Simulation summary

Q: What does r2SCAN+rVV10, averaged at 300 K give for Na2TeO3 [P2_1/c]?
A: The average hole effective mass is 1.59 m0.

Q: What does r2SCAN+rVV10, averaged at 300 K give for SnGeO3 [R-3]?
A: The average hole effective mass is 0.52 m0.

As measured, CdSe (P63mc) has a hole mass of 0.6 m_e.
Q: What does r2SCAN+D4, averaged at 300 K give for zincblende CdSe [F-43m]?
A: The average hole effective mass is 0.76 m0.

Task: estimate the r2SCAN, averaged at 300 K result for MgSb2O4 [P4_2/mbc].
Answer: average hole effective mass 2.21 m0

Task: estimate the r2SCAN, averaged at 300 K result for PbGa2O4 [Ama2].
Answer: average hole effective mass 2.61 m0

Task: estimate the a calculation of effective masses (r2SCAN on HSE06's structure, without spin-orbit coupling) result for In2AsSeBr [Pmn2_1].
Answer: average hole effective mass 0.37 m0, conduction-band density of states effective mass 0.22 m0, m*_e along the lightest axis 0.13 m0, m*_e along the heaviest axis 0.42 m0, CB to CB+1 separation ΔE at the CBM k-point 1.21 eV and m*_DOS,h 1.03 m0

Q: What does r2SCAN+rVV10, averaged at 300 K give for In3ICl2 [Cmcm]?
A: The average hole effective mass is 0.33 m0.

Q: What does a calculation of effective masses (r2SCAN on HSE06's structure, without spin-orbit coupling) give for CaHfN2 [P4/nmm]?
A: The average hole effective mass is 0.70 m0, the conduction-band density of states effective mass is 1.10 m0, the m*_e along the lightest axis is 0.26 m0, the CB to CB+1 separation ΔE at the CBM k-point is 0.21 eV, the r2SCAN DOS effective mass of holes is 1.51 m0 and the m_h* along the lightest direction is 0.53 m0.